Calculated properties

formula & symmetry & case & method & result \\
\hline
Cu$_{2}$HgGeTe$_{2}$Se$_{2}$ & C2 & - & HSE06 & net moment 0.0 μB per atom \\
BiClF$_{2}$ & Cmcm & - & r2SCAN+rVV10 & bulk modulus 71 GPa \\
BaZnBe$_{2}$O$_{4}$ & P$\bar{6}$2c & carriers: electrons & HSE06 & electron mass in HSE06, in the lightest direction 0.47 mₑ; electron mass in HSE06, in the heaviest direction 0.95 mₑ; assured density-of-states mass of the electrons in HSE06 0.58 mₑ; complexity factor of the electrons in HSE06 1; assured complexity factor of the electrons in HSE06 1; least vertical distance from the electrons' band to the next, near its edge, in HSE06 0.29 eV \\
Bi$_{4}$O$_{4}$Se$_{3}$ & Amm2 & - & r2SCAN, static, by perturbation theory & largest static d for like polarisations 27.83 pm/V; powder-averaged static d 15.64 pm/V \\